DFT results

Q: What does r²SCAN give for KAg3S2 (Fd-3m)?
A: The principal component of the electric field gradient at the potassium site is 0.084 ×10²¹ V/m², the (V_xx − V_yy)/V_zz at the K site is 0.00, the K NQCC (absolute value) is 0.123 MHz, the highest K NQR frequency is 0.061 MHz, the principal component of the electric field gradient at the silver site is -17.5 ×10²¹ V/m² and the (V_xx − V_yy)/V_zz at the Ag site is 0.03.

Task: estimate the r²SCAN+U result for NaSr3CoO6 (R-3c).
Answer: E_f -2.3 eV/atom